At the r2SCAN+U level, EuFeTeO₆ (space group P3̄1c, no. 163) (remark: without LO-TO splitting) shows a top optical phonon of 699 cm⁻¹.
According to r2SCAN+U, Mn₃TeO₈ (space group P1, no. 1) has a volume of 10 Å³ per atom.